DFT results

compound, symmetry, system, method, remark, result
adsorbate-free Co(0001), -, "surface Co atom (bonded to 9 Co, and to C and O of the adsorbate; 0.1 Å above the adsorbate-free surface's top heavy atom) beside the adsorbed product of the step OMe* → H2C=O* + H* (earlier: OMe is adsorbed alone), coverage = 1.19/nm2", r²SCAN on r²SCAN+rVV10 geometries, the product may have lower forms, "net Bader charge of the cobalt atom in the ground state 0.12 e; Bader charge of Co with the core hole (hole charge included) 0.00 e; Co local magnetic moment (spin part, ground state) 1.52 μ_B; site-resolved Co spin moment after core-hole creation 0.30 μ_B"
IrO2, "P42/mnm, #136", migration of the Co interstitial, r2SCAN, -, net Bader charge of the Co atom in the transition state 1.18 e; transition-state cobalt magnetic moment 2.26 μ_B; relaxation volume ΔV_rel at the transition state 9.8 Å³; closest Co-O contact in the saddle-point configuration 1.89 angstrom; closest Co-Ir contact in the saddle-point configuration 2.39 angstrom
ZrC, Fm-3m, "Co migration by the vacancy mechanism, on Zr's site, paired with a vacancy of Zr", r2SCAN, -, net Bader charge of the Co atom in the transition state 0.65 e; transition-state cobalt magnetic moment 1.86 μ_B; relaxation volume ΔV_rel at the transition state -1.4 Å³; closest Co-C contact in the saddle-point configuration 1.84 angstrom
TaN, "P-62m, #189", Co substituting for N, r2SCAN, -, net Bader charge of cobalt -1.07 e; magnetic moment on the Co atom 0 μ_B; relaxation volume ΔV_rel 9.5 Å³; d_min(Co-Ta) 2.10 angstrom; d_min(Co-N) 2.15 angstrom
extra Co atom in low-density amorphous SiO2, -, "defect charge -1, energetically preferred site of each cell, arithmetic mean over cells", r2SCAN, the glass is a bond-switching model, Co Bader charge 0.35 e; net spin magnetization 2 μ_B
ScAl, "Pm-3m, #221", "vacancy-assisted Co migration, substituting for Al, as a complex with a vacant Al site", r2SCAN, -, net Bader charge of the Co atom in the transition state -1.56 e; transition-state cobalt magnetic moment 1.64 μ_B; relaxation volume ΔV_rel at the transition state 2.9 Å³; closest Co-Sc contact in the saddle-point configuration 2.77 angstrom; closest Co-Al contact in the saddle-point configuration 3.14 angstrom
Co_i in amorphous Y2O3, -, "defect charge +3, energetically preferred site of each cell, arithmetic mean over cells", r2SCAN, a learned potential made the glass, Co Bader charge 1.44 e; net spin magnetization 3 μ_B